Rb₂FeF₄ (space group #139)
functional: r2SCAN+U
atomic volume: 17 A^3/atom

Eu₆OsO₁₂ (space group #148)
functional: DFT (r2SCAN)
ωp: 0.52 eV
square root of the mean-square Fermi velocity: 0.43 ×10⁵ m/s
ρ·λ: 87.3 ×10⁻¹⁶ Ω m²
minimum plasma frequency: 0.50 eV
ħω_p (max): 0.56 eV
ρλ product along the best axis: 76.1 ×10⁻¹⁶ Ω m²